Computed values

At the HSE06 level, a Hf substitutional on Ga (HfGa) in Al3GaP4 [P-43m, #215] (an ordered alloy, with the pure elements as reservoirs) (remark: a hybrid suits this metal reservoir poorly; not checked against measurements) shows a formation energy with the Fermi level at midgap of 0.33 eV, a most stable charge state with the Fermi level at midgap of 1 e, an energy of formation for net charge +1 with the electron chemical potential at the VBM of -0.82 eV and an energy of formation for net charge 0 with the electron chemical potential at the VBM of 1.13 eV. At the transition-state theory on RPBE//r2SCAN+rVV10 level, the reaction O-H* + (O)2GaEt* → (O)3Ga* + C2H6 (later ligand exchange; following O-H* + GaEt3 → O-GaEt2* + C2H6 and then O-H* + O-GaEt2* → (O)2GaEt* + C2H6; the grafted Ga is bonded to two O and one OH of the surface) on α-Al2O3(0001) hydroxylated to 15.3 bridging OH/nm² (1.37 nm² cell) (remark: r2SCAN+rVV10 missed its lab check on barriers) shows a log_10 of the elementary rate constant k in s⁻¹ for passage over the barrier at T = 100 °C of -7.9, a log_10 of the elementary rate constant k in s⁻¹ for passage over the barrier at T = 200 °C of -3.5, a log_10 of the elementary rate constant k in s⁻¹ for passage over the barrier at T = 300 °C of -0.7 and a log_10 of the elementary rate constant k in s⁻¹ for passage over the barrier at T = 400 °C of 1.4.